First-principles data

1. niobium phosphide (I4_1md), temperature: 1600: PET-MAD corrected by r2SCAN CTE anisotropy Δα (max − min over a, b and c) between 300 K and 1600 K, from MD using a DFT-corrected force field 0.7 ppm/°C